Calculated properties

CaLiAs [P$\bar{6}$2m, hexagonal]
functional: PET-OMat-S (machine-learned potential)
atomic volume: 21.1 Å3/atom

ZrPtS$_{2}$Se$_{2}$ [Pm, monoclinic], free-standing 2D crystal, number of layers: 2
functional: DFT-LDA
remark: doubtful
ionization potential (IP): 6.06 eV